According to r2SCAN, bismuth aluminum oxide (BiAlO3) (Pmc2_1) (remark: signs depend on the cell's orientation) has a 51 component of the linear electro-optic tensor r of 9.84 pm/V, a 33 component of the linear electro-optic tensor r of 8.51 pm/V, a 42 component of the linear electro-optic tensor r of 5.99 pm/V, a 23 component of the linear electro-optic tensor r of 4.89 pm/V and a 13 component of the linear electro-optic tensor r of 2.72 pm/V. At the r2SCAN and r2SCAN+rVV10 level, Zn2AuGaTe4 (I-42m) (remark: signs depend on the cell's orientation) shows a 41 component of the linear electro-optic tensor r of -5.70 pm/V and a 63 component of the linear electro-optic tensor r of -5.68 pm/V. According to r2SCAN, TlCd(NO2)3 (R3) (remark: signs depend on the cell's orientation) has a 33 component of the linear electro-optic tensor r of 3.44 pm/V, a 11 component of the linear electro-optic tensor r of 3.16 pm/V, a 13 component of the linear electro-optic tensor r of 2.15 pm/V, a 51 component of the linear electro-optic tensor r of 1.88 pm/V, a 41 component of the linear electro-optic tensor r of 1.57 pm/V and a 22 component of the linear electro-optic tensor r of -0.87 pm/V. At the r2SCAN level, MgGa2SnN4 (I-42m) (remark: signs depend on the cell's orientation) shows a 63 component of the linear electro-optic tensor r of 0.32 pm/V and a 41 component of the linear electro-optic tensor r of 0.32 pm/V. According to r2SCAN and r2SCAN+rVV10, barium magnesium zirconium sulfide (Ba2MgZrS5) (Cmc2_1) (remark: signs depend on the cell's orientation) has a 51 component of the linear electro-optic tensor r of 2.14 pm/V, a 13 component of the linear electro-optic tensor r of 1.29 pm/V, a 33 component of the linear electro-optic tensor r of 0.78 pm/V, a 23 component of the linear electro-optic tensor r of 0.40 pm/V and a 42 component of the linear electro-optic tensor r of 0.35 pm/V.